crystal; case; method; remark; result
amorphous In-Ga-Zn-O (In:Ga:Zn = 4:1:1); metal atom (of those within 4 Å) whose 1s level changes most at interstitial H (charge +1); LAK ΔSCF on r2SCAN geometries; "not checked against measurements; a learned potential made the glass; without the cell's charged background, about 0.2 eV higher per unit of positive charge; some sites aren't minima in HSE06; some sites include a lasting rearrangement of the glass"; "mean In 3d core-level binding-energy shift over 13 In sites (relative to the In mean in the defect-free film) 0.15 eV; In 3d CLS (min. of 13 In sites, site BE minus average In BE in the defect-free film) -0.39 eV; highest In 3d core-level shift among 13 In sites, relative to the mean In 3d binding energy of the defect-free film 0.58 eV; avg. ΔBE(In 3d) (6 sites bonded to 5 O, vs. mean In BE of the defect-free film) 0.14 eV; avg. ΔBE(In 3d) (7 sites bonded to 6 O, vs. mean In BE of the defect-free film) 0.16 eV"
amorphous indium gallium oxide with an atomic In:Ga ratio of 1:1; "In atom (neighbours O at 2.03, 2.07, 2.09, 2.16 and 2.25 Å; nearest metal In at 3.15 Å; 2.83 Å from the defect) at interstitial H (charge +1; as a hydroxyl; nearest metals In at 2.6 Å, Ga at 2.8 Å, In at 2.8 Å, Ga at 3.0 Å and Ga at 3.0 Å)"; r2SCAN ΔSCF; "not checked against measurements; a learned potential made the glass; without the cell's charged background, about 0.2 eV higher per unit of positive charge"; In 3d core-level binding energy shift relative to the In average in the defect-free film 0.42 eV